SrGa2S4 [I422], at 300 K | DFT-r2SCAN | median free path ℓ of the phonons that carry heat: 23 nm | median v_g of heat-carrying phonons: 2.7 km s⁻¹ | median phonon lifetime (heat-carrying modes): 7.5 ps
Zn2SnSiP4 [I-4] | DFT-r2SCAN (remark: signs depend on the cell's orientation) | r41: 2.30 pm/V | r63: 2.29 pm/V | r51: 0.59 pm/V | r13: 0.53 pm/V
calcium magnesium chromium oxide (CaMg14CrO16) [Pmmm] | r2SCAN+U and HSE06 | wavenumber ν̃ of the most intense IR line: 384 cm⁻¹ | IR intensity of the most intense mode: 3571 km/mol | combined IR intensity of all vibrational modes: 19607 km/mol | largest ω_LO among the polar modes: 730 cm⁻¹
Ba5Sb2O2 [P4/mmm] | r2SCAN with spin–orbit coupling (remark: The undoped crystal's own electrons and holes change the coefficient by 10 μV/K or more up to 10¹⁸ per cm³ at 600 K and up to 10¹⁹ at 900 K, and the second set's often at heavier doping and lower temperature too. Those values hang on the gap, and on giving electrons and holes the same relaxation time. r2SCAN usually makes a gap too narrow. HSE06 gives these bands a gap of 0.68 eV) | equilibrium electron-hole pair density of the undoped crystal at room temperature: 6e+14 cm⁻³ | equilibrium electron-hole pair density of the undoped crystal at 600 K: 1.7e+17 cm⁻³ | equilibrium electron-hole pair density of the undoped crystal at 900 K: 1.7e+18 cm⁻³